Computed values

crystal	symmetry	method	result
Mg3Sn	P63/mmc	DFT-r2SCAN	Fermi-level DOS projected onto Sn 5s orbitals (per eV per Sn atom) 0.042; Fermi-level DOS projected onto Sn 5p orbitals (per eV per Sn atom) 0.51
monoclinic Ca5PuTe6	C2/m	r2SCAN+rVV10	Fermi-level DOS projected onto Ca 3d orbitals (per eV per Ca atom) 0.15; Fermi-level DOS projected onto Pu 6d orbitals (per eV per Pu atom) 0.25; Fermi-level DOS projected onto Pu 5f orbitals (per eV per Pu atom) 3.32; Fermi-level DOS projected onto Te 5s orbitals (per eV per Te atom) 0.001; Fermi-level DOS projected onto Te 5p orbitals (per eV per Te atom) 0.020
tetragonal YCu3Zn	I4mm	DFT-r2SCAN	Fermi-level DOS projected onto Y 4d orbitals (per eV per Y atom) 0.97; Fermi-level DOS projected onto Cu 3d orbitals (per eV per Cu atom) 0.11; Fermi-level DOS projected onto Zn 3d orbitals (per eV per Zn atom) 0.011
orthorhombic Er2Co3Ga9	Cmcm	DFT-r2SCAN	Fermi-level DOS projected onto Er 5d orbitals (per eV per Er atom) 0.45; Fermi-level DOS projected onto Co 3d orbitals (per eV per Co atom) 0.72; Fermi-level DOS projected onto Ga 4s orbitals (per eV per Ga atom) 0.023; Fermi-level DOS projected onto Ga 4p orbitals (per eV per Ga atom) 0.16